Crystal & Space group & Theory & Result \\
\hline
RbTl2Br4 & P2/m & r²SCAN+rVV10 shifted to the HSE06 gap & static refractive index n(0) 2.36; ε$_∞$ 5.57; real refractive index (589 nm) 2.02; optical birefringence (λ → ∞) 1.159; Δn at 589 nm 0.320; lowest photon energy with direct absorption coefficient α$_{dir}$ ≥ 1 μm⁻¹ 0.75 eV \\
K$_2$PbNp$_3$S$_8$ & R3m & r²SCAN+rVV10 shifted to the HSE06 gap & static refractive index n(0) 2.27; ε$_∞$ 5.17; real refractive index (589 nm) 2.49; optical birefringence (λ → ∞) 0.198; Δn at 589 nm 0.272; lowest photon energy with direct absorption coefficient α$_{dir}$ ≥ 1 μm⁻¹ 2.30 eV \\
BaNi(PO$_4$)$_2$ & P-3 & r²SCAN+U shifted to the HSE06 gap & static refractive index n(0) 2.19; ε$_∞$ 4.79; real refractive index (589 nm) 2.50; optical birefringence (λ → ∞) 0.065; Δn at 589 nm 0.101; Abbe number V$_d$ 2.9 \\
C$_{16}$H$_{17}$NO$_4$S$_2$ & P-1 & r²SCAN+rVV10 shifted to the HSE06 gap & static refractive index n(0) 1.86; ε$_∞$ 3.47; real refractive index (589 nm) 1.94; optical birefringence (λ → ∞) 0.369; Δn at 589 nm 0.466; Abbe number V$_d$ 12 \\